First-principles data

Sr2PtH6 (110) [Cmce, #64] (10.2 Å film) was studied in DFT-HSE06, where its computed bandgap equals 2.9 eV. Within PET-OMat-S+D3(BJ) (machine-learned potential), HfTiNiSi2 [I-4m2, #119] (remark: without LO-TO splitting) is found to have a top zone-centre optical mode of 533 cm-1. Within AM05, B1 CdO is found to have a DOS within ~0.4 eV of EF of 0.306 states/eV per atom. A (010) thin film of AgIn5 (about 13 Å thick, with Pb for the outermost In) was studied in DFT-HSE06 (remark: doubtful), where its DOS within ~0.2 eV of EF equals 0.398 states/eV per atom. Within DFT-r2SCAN, Au5Ag2Cu (100) [I4/mmm, #139] (6.0 Å film) is found to have a DOS within ~0.2 eV of EF of 0.311 states/eV per atom. Ca5Pb3 (10-11) [P6_3/mcm, #193] (5.2 Å film) was studied in PET-OMat-S (machine-learned potential), where its surface formation energy equals 0.5 J m⁻². Within DFT-PBEsol, CaLa2Zn3 [P4/mmm] is found to have a bulk modulus K of 45 GPa. Within DFT-r2SCAN, the neutral point defect Vac_Cl (4-fold site) in Tl3CoCl5 [I4/mcm, #140] (36-atom cell, from the pure elements) is found to have a defect formation energy of 2.7 eV. The (10-11) surface of Li2SrAg2P2 [R-3m] (11.0 Å film) was studied in DFT-HSE06, where its computed minimum direct band gap equals 0.882 eV. TlInSe (100) [C2/m, #12] (10.8 Å film) was studied in DFT-r2SCAN, where its ionization potential equals 3.7 eV. Sc2Ni4Pt4ZnAu [Pmm2, #25] was studied in DFT-r2SCAN, where its DOS within ~0.4 eV of EF equals 0.659 states/eV per atom and its mixing energy relative to ScNi2Pt2Au and ScNi2Pt2Zn in the Imm2 structure equals -7.538 meV/atom. Within DFT-HSE06, the neutral point defect Vac_O in GaPOS3 [P1, #1] (36-atom cell, from the pure elements) is found to have a defect formation energy of 3.7 eV. Ba2Au3 (11-20) [R-3m, #166] (11.9 Å film) was studied in DFT-PBEsol, where its DOS within ~0.2 eV of EF equals 0.471 states/eV per atom. Within DFT-r2SCAN, orthorhombic FeB4 is found to have a DOS within ~0.4 eV of EF of 0.325 states/eV per atom. The neutral point defect Ge_Pd in CaCoPdGe2 [I-4m2, #119] (25-atom cell) was studied in DFT-PBEsol, where its DOS within ~0.4 eV of EF equals 0.636 states/eV per atom, its spin polarization P close to the Fermi level equals -2.91 %, its total spin magnetic moment of the cell equals 1.833 μ_B and its largest atomic spin magnetic moment equals 0.587 μ_B. Within DFT-PBEsol, MnAl [Pm-3m, #221] is found to have a DOS within ~0.4 eV of EF of 0.975 states/eV per atom, a spin polarization P close to the Fermi level of -76.43 % and a largest atomic spin magnetic moment of 1.847 μ_B. Measurements on MnAl (τ, P4/mmm) find an ordered moment of 1.94 μB (for Mn).